Calculations on Ag6Te2Se6BrCl [R3m, #160] with DFT (LDA) (remark: doubtful: it includes the strain energy of another functional's geometry) yield an energy of mixing from Ag3TeSe3Br and Ag3TeSe3Cl in the R3m structure of -0.288 meV/atom.